Simulation summary

Calculations on B migration along the hcp Ru (11-21)[1-100] symmetric tilt GB with PBEsol (remark: the same calculation in r2SCAN missed its lab check) yield a boron interstitial migration energy in the [1-100] direction of 1.18 eV and a boron interstitial migration energy in the [11-2-6] direction of 1.39 eV.